First-principles data

| Crystal | Space group | System | Functional | Remark | Result | experimental value |
|---|---|---|---|---|---|---|
| Sc7Hg4B12 | P-3m1 | - | DFT (r2SCAN) | - | atomic volume 12.7 Å^3/atom | - |
| As1 In1 O4 | C2/m, no. 12 | - | r2SCAN+rVV10 | - | ΔEf -1.58 eV per atom | As1 In1 O4 (phase not stated): formation enthalpy -233.8 kcal/mol (298 K) |
| In4GaO6(PO4) | P-1 | - | DFT (r2SCAN) | - | K0 103 GPa | - |
| Gd1 Hf1 O28 Si8 Y6 | P1, no. 1 | - | hybrid DFT (HSE06) | - | calculated direct gap Eg^dir 1.31 eV | - |
| Pa1 V26 | Im-3m, no. 229 | - | DFT (r2SCAN) | the magnetic order is undecided | highest magnetic moment on any atom 0.93 μ_B; magnetic polarization J 0.00 T; magnitude of the spin polarization at the Fermi level 0.00 %; energy gain of the FM state over the most stable alternative spin configuration -9 meV per magnetic atom | - |
| Al2 N1 Ti2 | P-3m1, no. 164 | (0001) surface plane | DFT (r2SCAN) | - | surface energy γ 1.00 J/m² | - |
| Ga3 O14 Sn2 Sr3 Ta1 | P321, no. 150 | - | hybrid DFT (HSE06) | - | net spin moment 0.00 μ_B/atom | - |
| Ge1 Hf2 Te2 | P6₃/mmc, no. 194 | - | r2SCAN+D4 | - | interlayer sliding barrier 3.14 meV/Å²; interlayer slip barrier (harder-to-shear interface if there are two) 3.14 meV/Å² | - |
| Ag1 F2 H1 I2 K2 | C222₁, no. 20 | (151) surface plane | r2SCAN+rVV10 | - | surface energy γ 0.26 J/m² | - |
| Al1 Au1 Ca1 F10 | P3, no. 143 | - | hybrid DFT (HSE06) | - | calculated bandgap energy 4.39 eV | - |
| Hf1 O10 Pb1 Si2 Sr2 | P-1, no. 2 | - | DFT (r2SCAN) | - | ρ_calc 5.94 g/cc; ΔE vs. competing phases 9 meV/atom; E_coh per atom 6.09 eV per atom | - |
| Mo3 O12 V2 | C2/c, no. 15 | - | r2SCAN+U | - | atomic volume 17.3 Å^3/atom | - |
| Ca1 N2 Si1 Ti3 | P4/nmm, no. 129 | - | DFT (r2SCAN) | the magnetic order is undecided | highest magnetic moment on any atom 0.09 μ_B; magnetic polarization J 0.04 T; magnitude of the spin polarization at the Fermi level 3 %; energy gain of the FM state over the most stable alternative spin configuration 0.0 meV per magnetic atom | - |
| ZnC2O4·2H2O | C2/c | - | r2SCAN+rVV10 | - | calculated bandgap energy 3.51 eV | - |
| Ag7 Cu1 Ga7 Mn1 O8 S8 | P1, no. 1 | - | DFT (r2SCAN) | - | ρ_calc 4.93 g/cc; ΔE vs. competing phases 122 meV/atom; E_coh per atom 3.92 eV per atom | - |
| Al2 Ge1 Li2 Te6 | C2, no. 5 | - | r2SCAN+rVV10 | - | ρ_calc 4.47 g/cc; ΔE vs. competing phases 22 meV/atom; E_coh per atom 3.30 eV per atom | - |